PBEsol gives t-phase ZrO<sub>2</sub> (space group P42/nmc) with 6.25 cation% Si (-3% biaxial strain relative to the polar phase's (111) plane, lowest-energy orientation for this phase, one Zr<sub>30</sub>Si<sub>2</sub>O<sub>64</sub> SQS cell) (remark: the same calculation in r2SCAN+rVV10 missed its lab check; the tetragonal cell is distorted, and is tetragonal only on average) an energy relative to the antipolar Pbca film of -85.0 meV per formula unit.